Simulation summary

SnSi4 [I-4m2], +2% biaxial strain in the (001) plane by GFN1-xTB (tight binding) => average volume per atom 24.1 Å³/atom
SrCa2In2As4 [P1], Cm order by PBEsol => theoretical density 4.676 g/cm3, mean NN distance 2.725 angstrom
Ru4IrRhSi2 [P-4m2] by PET-OMat-S (machine-learned potential) => formation energy from the elements -0.03 eV atom⁻¹
Ni5CuAl4 [P4/mmm] by BEEF-vdW => second-order elastic constant C44 115.2 GPa, Voigt-Reuss-Hill Poisson ratio ν_VRH 0.343
Ta3Mn8Mg [P3m1] by PBEsol => N(E) within ~0.4 eV of EF 1.199 states/eV per atom, spin polarization near the Fermi level 1.83 %, largest atomic spin magnetic moment 0.641 Bohr magnetons
InGa3Al3As7 [R3m] by PET-OMAD-S (machine-learned potential) => compression modulus 63 GPa
B2 TaRu by r2SCAN => calculated energy band gap 0.00 eV
Li5NBr2 [Immm] by HSE06 => calculated energy band gap 3.37 eV
gamma-U by LAK => N(E) within ~0.2 eV of EF 3.055 states/eV per atom, mean Fermi speed 3.742 10⁵ m/s
Cd3Hg2ZnTe6 [Cm] by PBEsol => calculated energy band gap 0.16 eV
Pb2ZrO2Se2 [I4/mmm] by LDA => lowest zone-centre optic mode frequency (negative when imaginary) 37.41 cm⁻¹, average ε∞ 13.65, static refractive index n(0) averaged over directions 3.695
Co3Pd2Ni3 [P3m1] by r2SCAN (remark: doubtful: it includes the strain energy of another functional's geometry) => formation energy from the elements 0.08 eV atom⁻¹
CoCu [P-3m1] by LDA => N(E) within ~0.4 eV of EF 1.055 states/eV per atom, spin polarization near the Fermi level -64.91 %, largest atomic spin magnetic moment 1.588 Bohr magnetons
Ti3Ir2NiIn2Si [Amm2], Pm order with 30% unlike pairs by PBEsol (remark: doubtful: a label or description may not fit the structure that was computed) => E − E(Amm2 ordering) 0.001 meV atom⁻¹
Pt5CuAl4 [P4/mmm] by HSE06 => lowest zone-centre optic mode frequency (negative when imaginary) 49.26 cm⁻¹
FeNbO3 [R-3c] by PBEsol => magnetic moment 0.60 Bohr magnetons per atom